Simulation summary

We ran r²SCAN+rVV10 on Si(Hf) substitutional point defect at the 180° domain wall with (010) wall plane in FE orthorhombic Pca2_1 Hf0.5Zr0.5O2 (in-register polar layers, tetragonal pattern unchanged, c-axis alternating cation layers, biaxial strain -1% normal to the polar axis, defect charge 0, non-polar parent-cell position (0, 0, 0), 1 defect/53 Å² of wall) (remark: not checked against measurements; the wall slides freely from some places; the wall is held partway through a step, so it depends on the defects' spacing) and found that its defect binding energy at the domain wall, where positive values favor binding is 0.931 eV.